First-principles data

formula, symmetry, method, volume per atom [A^3/atom]
SrGaO, "P4/nmm, No. 129", DFT (r2SCAN), 18.0